crystal  symmetry  system  method  result
ordered W0.5Mo0.5Te2  P-6m2  -  HSE06+D3  calculated minimum direct band gap 1.56 eV; ρ 9.46 g cm⁻³; formation energy with respect to competing phases 11 meV/atom
SCl4  P2/c  -  HSE06  calculated VBM–CBM gap 3.44 eV
Ac2SnTe4Se3  Ama2  wavelength: 633, thickness: 10  r²SCAN+rVV10  CIELAB b* -4; C* value in CIELAB colour space 8; solar absorption efficiency of a flat surface 46 %; T_vis (daylight, 10 nm thick film) 60 %; hyperbolic bandwidth 1.67 eV; polarization contrast in reflectance at 633 nm 29 points
TaCo2B2  P31  -  r2SCAN  ρ 11.05 g cm⁻³; cohesive energy per atom 6.40 eV atom⁻¹; total density of states (TDOS) at EF 0.41 per eV per atom